Simulation summary

PBE with spin-orbit coupling gives rhombohedral perovskite caesium germanium bromide a Rashba parameter at the conduction band minimum (PBE) of 0.06 eV Å, a single-axis share of the CBM spin texture (DFT-PBE) of 50 % and a valence band edge valley splitting ΔE_valley (DFT-PBE) of 0.000 meV.